{"compound": "trigonal Ni2LaMgP2 (11-20)", "space_group": "P-3m1, no. 164", "system": "4.0-Å-thick slab", "method": "N12", "density of states within about 0.2 eV of the Fermi level [states/eV per atom]": 0.590}
{"compound": "tetragonal Sn2Nb2ZrHf (100)", "space_group": "I4mm, no. 107", "system": "6.0-Å-thick slab", "method": "r²SCAN", "density of states within about 0.2 eV of the Fermi level [states/eV per atom]": 1.188}
{"compound": "VTc", "space_group": "Pm-3m", "system": "(110) surface, 6.3 Å film", "method": "PBEsol", "density of states within about 0.2 eV of the Fermi level [states/eV per atom]": 0.942}
{"compound": "trigonal NiPdCo4", "space_group": "P3m1, no. 156", "method": "PBEsol", "density of states within about 0.2 eV of the Fermi level [states/eV per atom]": 0.873, "spin polarisation near the Fermi level [%]": -61.26, "shear modulus (Hill average) [GPa]": 101.4, "Young's modulus (Hill average) [GPa]": 265.3, "elastic constant C11 [GPa]": 387.9, "elastic constant C12 [GPa]": 175.5}
{"compound": "cubic NiCoAs (110)", "space_group": "F-43m, no. 216", "system": "3.8-Å-thick slab", "method": "HSE03", "density of states within about 0.2 eV of the Fermi level [states/eV per atom]": 0.511}
{"compound": "hexagonal In3Cu2RhMg3", "space_group": "P-62m, no. 189", "method": "HSE06", "remark": "doubtful", "density of states within about 0.2 eV of the Fermi level [states/eV per atom]": 0.326}
{"compound": "orthorhombic W3Ti (010)", "space_group": "Immm, no. 71", "system": "4.4-Å-thick slab", "method": "PBEsol", "density of states within about 0.2 eV of the Fermi level [states/eV per atom]": 1.255}
{"compound": "Co2ZrP2", "system": "(100)-cut slab, ≈7-Å-thick layer with the outermost Co substituted by Ni, indices in the ordered crystal's lattice basis", "method": "HSE06", "density of states within about 0.2 eV of the Fermi level [states/eV per atom]": 0.295}
{"compound": "MnFe2Co3", "space_group": "P4/mmm", "system": "(110) surface, 8.0 Å film", "method": "HSE06", "density of states within about 0.2 eV of the Fermi level [states/eV per atom]": 0.242, "largest spin moment on one atom [μB]": 4.079}
{"compound": "SbVS4", "space_group": "P2/m", "system": "sheet, 1 layer", "method": "r2SCAN+rVV10", "remark": "doubtful", "density of states within about 0.2 eV of the Fermi level [states/eV per atom]": 0.341}
{"compound": "orthorhombic Al6Co5Fe (010)", "space_group": "Cmmm, no. 65", "system": "12.0-Å-thick slab", "method": "r²SCAN", "density of states within about 0.2 eV of the Fermi level [states/eV per atom]": 0.475}
{"compound": "AlB2-type tantalum diboride (10-11)", "system": "16.6-Å-thick slab", "method": "rev-vdW-DF2", "density of states within about 0.2 eV of the Fermi level [states/eV per atom]": 0.268}
{"compound": "monoclinic Nb8TaTi2 (100)", "space_group": "C2/m, no. 12", "system": "11.6-Å-thick slab", "method": "BEEF-vdW", "density of states within about 0.2 eV of the Fermi level [states/eV per atom]": 1.477}
{"compound": "tetragonal Ni2PdCo (110)", "space_group": "P4/mmm, no. 123", "system": "5.4-Å-thick slab", "method": "vdW-DF2", "density of states within about 0.2 eV of the Fermi level [states/eV per atom]": 1.486, "spin polarisation near the Fermi level [%]": -73.92, "largest spin moment on one atom [μB]": 1.860}
{"compound": "Hf2Zr3N4", "space_group": "P-3m1", "method": "LDA", "density of states within about 0.2 eV of the Fermi level [states/eV per atom]": 0.512}
{"compound": "V3WAl2C2", "space_group": "P3m1", "system": "(11-20) surface, 7.3 Å film", "method": "r2SCAN+SOC", "density of states within about 0.2 eV of the Fermi level [states/eV per atom]": 0.536}
{"compound": "orthorhombic FeTi3N (110)", "space_group": "Cmcm, no. 63", "system": "11.4-Å-thick slab", "method": "PBEsol", "density of states within about 0.2 eV of the Fermi level [states/eV per atom]": 0.806}
{"compound": "tetragonal Rh4Mo (110)", "space_group": "I4/m, no. 87", "system": "12.8-Å-thick slab", "method": "HSE06", "density of states within about 0.2 eV of the Fermi level [states/eV per atom]": 0.781}
{"compound": "rhombohedral AlZn2Ba (11-20)", "space_group": "R3m, no. 160", "system": "8.7-Å-thick slab", "method": "HSE06", "remark": "doubtful", "density of states within about 0.2 eV of the Fermi level [states/eV per atom]": 0.309}
{"compound": "monoclinic In2Te", "space_group": "C2/m, no. 12", "method": "LDA", "density of states within about 0.2 eV of the Fermi level [states/eV per atom]": 0.239}
{"compound": "Ba5AuAg4", "space_group": "P4/mmm", "system": "(110) surface, 8.5 Å film", "method": "HSE06", "density of states within about 0.2 eV of the Fermi level [states/eV per atom]": 0.837}
{"compound": "trigonal InTiHfN (10-10)", "space_group": "P-3m1, no. 164", "system": "8.2-Å-thick slab", "method": "r²SCAN", "density of states within about 0.2 eV of the Fermi level [states/eV per atom]": 0.764}
{"compound": "tetragonal Cu3Pt (100)", "space_group": "I4/mmm, no. 139", "system": "9.3-Å-thick slab", "method": "r2SCAN+D3(BJ)+SOC", "remark": "doubtful", "density of states within about 0.2 eV of the Fermi level [states/eV per atom]": 0.298}
{"compound": "rammelsbergite (nickel diarsenide)", "method": "LDA", "density of states within about 0.2 eV of the Fermi level [states/eV per atom]": 0.412}